According to ωB97M-V//ωB97X-D3(BJ), the gas-phase dissociative ionization e⁻ + Hf(NMe2)3(SMe) → Hf(NMe2)3⁺ + SMe + 2 e⁻ (remark: not checked against measurements) has a thermochemical threshold Eth(0 K) of 9.37 eV. At the PBE0-D3(BJ)//ωB97X-D3(BJ) level, the NbF5⁺ + pyridine + 2 e⁻ channel of gas-phase electron-impact ionization of NbF5(py) (py: pyridine) (remark: not checked against measurements) shows a thermochemical threshold Eth(0 K) of 14.39 eV. According to PBE0-D3(BJ)//ωB97X-D3(BJ), the gas-phase dissociative ionization e⁻ + TeCl(OtBu) → TeCl⁺ + OtBu + 2 e⁻ (remark: not checked against measurements) has a thermochemical threshold Eth(0 K) of 11.04 eV. According to CCSD(T)//ωB97X-D3(BJ), the gas-phase ion-pair formation e⁻ + TaClBr4 → TaBr4⁺ + Cl⁻ + e⁻ (remark: not checked against measurements) has a thermochemical threshold Eth(0 K) of 6.84 eV. According to ωB97M-V//ωB97X-D3(BJ), the gas-phase dissociative ionization e⁻ + Se(NH2)(NHtBu) → Se(NH2)⁺ + NHtBu + 2 e⁻ (remark: not checked against measurements; spin-contaminated) has a thermochemical threshold Eth(0 K) of 10.69 eV. At the CCSD(T)//ωB97X-D3(BJ) level, the gas-phase dissociative electron attachment e⁻ + Nb(NtBu)Br → Nb(NtBu)⁻ + Br (remark: not checked against measurements; some of this molecule's thresholds have a large triples correction; spin-contaminated) shows a thermochemical threshold Eth(0 K) of 3.07 eV. According to ωB97M-V//ωB97X-D3(BJ), the reaction WF5(NiPr2)(g) + e⁻ → WF5(g) + NiPr2⁻(g) (remark: not checked against measurements) has a thermochemical threshold Eth(0 K) of 2.17 eV. According to B2GP-PLYP-D3(BJ)//ωB97X-D3(BJ), the gas-phase ion-pair formation e⁻ + Co(CO)(NO)(NMe3) → Co(CO)(NO)⁻ + NMe3⁺ + e⁻ (remark: not checked against measurements) has a thermochemical threshold Eth(0 K) of 7.20 eV. At the r²SCAN-D4//ωB97X-D3(BJ) level, electron-impact dissociative ionization of gaseous BCl2(hmds) to neutral BCl2 and a rearranged hmds⁺ cation, with 2 electrons leaving (hmds: bis(trimethylsilyl)amido) (remark: not checked against measurements) shows a thermochemical threshold Eth(0 K) of 10.99 eV. According to r²SCAN-D4//ωB97X-D3(BJ), the gas-phase dissociative ionization e⁻ + CoCp(CO)(thf) → CoCp(CO)⁺ + THF + 2 e⁻ (thf: tetrahydrofuran) (remark: not checked against measurements; a ground state's spin is unsure) has a thermochemical threshold Eth(0 K) of 8.05 eV. At the B2GP-PLYP-D3(BJ)//ωB97X-D3(BJ) level, the gas-phase dissociative ionization e⁻ + SeMe(NHtBu) → Se(NHtBu)⁺ + CH3 + 2 e⁻ (remark: not checked against measurements) shows a thermochemical threshold Eth(0 K) of 9.83 eV. According to CCSD(T)//ωB97X-D3(BJ), dissociative electron ionisation of isolated Co(CO)2(NO)(PH3) (products: Co(CO)(NO)(PH3), CO⁺, 2 e⁻) (remark: not checked against measurements; some of this molecule's thresholds have a large triples correction) has a thermochemical threshold Eth(0 K) of 15.77 eV. According to CCSD(T)//ωB97X-D3(BJ), dissociative electron attachment to gas-phase GaCl2(NC4H8) yielding GaCl(NC4H8)⁻ + Cl (ligand: pyrrolidino) (remark: not checked against measurements) has a thermochemical threshold Eth(0 K) of 1.98 eV. At the r²SCAN-D4//ωB97X-D3(BJ) level, the gas-phase ion-pair formation e⁻ + ScCl2(NHtBu) → ScCl(NHtBu)⁺ + Cl⁻ + e⁻ (remark: not checked against measurements) shows a thermochemical threshold Eth(0 K) of 7.50 eV. At the PBE0-D3(BJ)//ωB97X-D3(BJ) level, the gas-phase dissociative electron attachment e⁻ + NiH(iPr-amd) → Ni(iPr-amd) + H⁻ (iPr-amd: N,N'-diisopropylacetamidinato) (remark: not checked against measurements) shows a thermochemical threshold Eth(0 K) of 2.00 eV. At the B2GP-PLYP-D3(BJ)//ωB97X-D3(BJ) level, the gas-phase dissociative electron attachment e⁻ + Mg(OH)(dmap) → Mg(dmap) + OH⁻ (dmap: 1-dimethylamino-2-propoxo) (remark: not checked against measurements) shows a thermochemical threshold Eth(0 K) of 3.18 eV. According to r²SCAN-D4//ωB97X-D3(BJ), the gas-phase dissociative electron attachment e⁻ + NbCl5(thf) → NbCl5⁻ + THF (thf: tetrahydrofuran) (remark: not checked against measurements) has a thermochemical threshold Eth(0 K) of -2.02 eV. According to ωB97M-V//ωB97X-D3(BJ), the gas-phase ion-pair formation e⁻ + CoCp(CO)(OH2) → CoCp(CO)⁻ + H2O⁺ + e⁻ (remark: not checked against measurements; a ground state's spin is unsure; spin-contaminated) has a thermochemical threshold Eth(0 K) of 11.96 eV. According to r²SCAN-D4//ωB97X-D3(BJ), the gas-phase dissociative electron attachment e⁻ + Cu(Me-amd)2 → Cu(Me-amd)⁻ (rearranged) + Me-amd (Me-amd: N,N'-dimethylacetamidinato) (remark: not checked against measurements) has a thermochemical threshold Eth(0 K) of 1.95 eV. At the r²SCAN-D4//ωB97X-D3(BJ) level, the gas-phase dissociative ionization e⁻ + Hdmap → CH3CH(CH2)OH + NMe2⁺ (rearranged) + 2 e⁻ (parent molecule: 1-dimethylamino-2-propanol) shows a thermochemical threshold Eth(0 K) of 9.02 eV. At the CCSD(T)//ωB97X-D3(BJ) level, the gas-phase ion-pair formation e⁻ + MoOCl(NMe2) → MoOCl⁻ + NMe2⁺ (rearranged) + e⁻ (remark: not checked against measurements; some of this molecule's thresholds have a large triples correction; a ground state's spin is unsure) shows a thermochemical threshold Eth(0 K) of 7.63 eV. At the B2GP-PLYP-D3(BJ)//ωB97X-D3(BJ) level, electron-impact dissociative ionization of gaseous PH2(hmds) to neutral PH2 and a rearranged hmds⁺ cation, with 2 electrons leaving (hmds: bis(trimethylsilyl)amido) (remark: not checked against measurements) shows a thermochemical threshold Eth(0 K) of 8.94 eV. According to PBE0-D3(BJ)//ωB97X-D3(BJ), the gas-phase dissociative electron attachment e⁻ + P(NH2)(OtBu)2 → P(OtBu)2⁻ + NH2 (remark: not checked against measurements) has a thermochemical threshold Eth(0 K) of 2.95 eV. At the PBE0-D3(BJ)//ωB97X-D3(BJ) level, the gas-phase dissociative electron attachment e⁻ + TeMe(NHtBu) → Te(NHtBu) + CH3⁻ (remark: not checked against measurements) shows a thermochemical threshold Eth(0 K) of 2.18 eV. According to r²SCAN-D4//ωB97X-D3(BJ), the gas-phase dissociative ionization e⁻ + MgCp(tBu) → MgCp + tBu⁺ + 2 e⁻ (remark: not checked against measurements) has a thermochemical threshold Eth(0 K) of 8.53 eV. According to r²SCAN-D4//ωB97X-D3(BJ), the gas-phase dissociative electron attachment e⁻ + NbF4(NHtBu) → NbF4 + NHtBu⁻ (remark: not checked against measurements) has a thermochemical threshold Eth(0 K) of 2.69 eV. According to ωB97M-V//ωB97X-D3(BJ), the gas-phase dissociative electron attachment e⁻ + LaCp2(SH) → LaCp(SH)⁻ + Cp (remark: not checked against measurements) has a thermochemical threshold Eth(0 K) of 3.77 eV. According to PBE0-D3(BJ)//ωB97X-D3(BJ), the gas-phase dissociative electron attachment e⁻ + TiH(iPr)3 → Ti(iPr)3⁻ (rearranged) + H (remark: not checked against measurements) has a thermochemical threshold Eth(0 K) of 2.26 eV. At the CCSD(T)//ωB97X-D3(BJ) level, the gas-phase dissociative electron attachment e⁻ + SnMe3(GeH3) → SnMe3⁻ + GeH3 (remark: not checked against measurements) shows a thermochemical threshold Eth(0 K) of 1.20 eV. At the B2GP-PLYP-D3(BJ)//ωB97X-D3(BJ) level, the gas-phase dissociative electron attachment e⁻ + TiH(iPr)3 → TiH(iPr)2⁻ (rearranged) + iPr (remark: not checked against measurements) shows a thermochemical threshold Eth(0 K) of 1.99 eV. According to B2GP-PLYP-D3(BJ)//ωB97X-D3(BJ), the gas-phase dissociative electron attachment e⁻ + P(NEtMe)2(OH) → P(NEtMe)2 + OH⁻ (remark: not checked against measurements) has a thermochemical threshold Eth(0 K) of 2.35 eV. According to CCSD(T)//ωB97X-D3(BJ), the gas-phase dissociative electron attachment e⁻ + InCl3(NHMe2) → InCl2(NHMe2)⁻ + Cl (remark: not checked against measurements) has a thermochemical threshold Eth(0 K) of 1.41 eV.